Simulation summary

crystal & symmetry & system & method & result \\
\hline
tetragonal Sc$_2$FeCuCo$_4$C$_2$ & I4/mmm & P = 4 GPa & r2SCAN & dilatation ΔV/V -1.774 % \\
Au2NiGa & P4/mmm & - & PBEsol & Debye characteristic temperature from elastic data 212.7 K \\